Simulation summary

Compound, Case, Functional, Remark, Distance from the sheet's mid-plane [Å]
single Ru atom on freestanding pristine monolayer GaSe, at the relaxed adatom position, r²SCAN+rVV10, this method missed its lab check, 4.00
Sc adatom on pristine freestanding monolayer h-BN, at the relaxed adatom position, r²SCAN+rVV10, this method missed its lab check, 2.09